Simulation summary

1. trigonal AgMnSe2(10-10) surface [P-3m1], d_slab = 13.0 Å: r2SCAN+rVV10 density of states within about 0.2 eV of the Fermi energy 0.351 states/eV per atom, spin polarization near the Fermi level 99.57 %, max. atomic spin moment ms 4.163 Bohr magnetons
2. tetragonal Mn3Au4(110) surface [I4/mmm], d_slab = 7.0 Å: PBEsol (remark: not the ground state) density of states within about 0.2 eV of the Fermi energy 0.574 states/eV per atom, spin polarization near the Fermi level -39.38 %, max. atomic spin moment ms 4.082 Bohr magnetons
3. Pd2Ni2AgIn5 [P3m1], (11-20) surface, 4.4 Å film: r²SCAN density of states within about 0.2 eV of the Fermi energy 0.578 states/eV per atom
4. tetragonal Y4SiGeS2(100) surface [I-4m2], d_slab = 5.6 Å: r2SCAN+SOC density of states within about 0.2 eV of the Fermi energy 0.051 states/eV per atom
5. Ba4MgIn [P4/mmm], (110) surface, 6.0 Å film: PBEsol (remark: doubtful) density of states within about 0.2 eV of the Fermi energy 1.239 states/eV per atom
6. VNi2Zn [P4/mmm], (110) surface, 5.4 Å film: r2SCAN+rVV10 density of states within about 0.2 eV of the Fermi energy 0.782 states/eV per atom
7. Ba3Ag2Sn2 [C2/m], (001) surface, 7.8 Å film: HSE06 density of states within about 0.2 eV of the Fermi energy 0.577 states/eV per atom
8. tetragonal WPd3Cu2 [P4/mmm]: r²SCAN density of states within about 0.2 eV of the Fermi energy 0.538 states/eV per atom
9. rhombohedral Mo2AlC(11-20) surface [R3m], d_slab = 4.5 Å: HISS density of states within about 0.2 eV of the Fermi energy 0.338 states/eV per atom
10. trigonal ScHfN(11-20) surface [P3m1], d_slab = 8.0 Å: HSE06 density of states within about 0.2 eV of the Fermi energy 0.541 states/eV per atom
11. rhombohedral Y3C(11-20) surface [R-3m], d_slab = 8.9 Å: r²SCAN density of states within about 0.2 eV of the Fermi energy 0.995 states/eV per atom
12. trigonal MgYPt2Si2(11-20) surface [P-3m1], d_slab = 8.4 Å: r2SCAN+SOC density of states within about 0.2 eV of the Fermi energy 0.497 states/eV per atom
13. tetragonal MgY2Au(110) surface [P4/mmm], d_slab = 7.8 Å: PBEsol density of states within about 0.2 eV of the Fermi energy 1.086 states/eV per atom
14. VS [P-6m2], (11-20) surface, 9.3 Å film: PBEsol density of states within about 0.2 eV of the Fermi energy 0.775 states/eV per atom, spin polarization near the Fermi level 3.82 %, max. atomic spin moment ms 1.395 Bohr magnetons
15. Ti3Sb [I4/mcm], (101) surface, 11.6 Å film: HSE06 density of states within about 0.2 eV of the Fermi energy 0.501 states/eV per atom
16. cubic Pd2AgSn [Fm-3m]: HSE06 density of states within about 0.2 eV of the Fermi energy 0.311 states/eV per atom, average Fermi velocity 11.57 10⁵ m/s